Mg-Hf-Ir compound MgHf2Ir3 in P4/mmm, (101) slab, 15.0 Å thin film by r²SCAN+SOC (remark: doubtful: it includes the strain energy of another functional's geometry) → E_surf 2.4 J m-2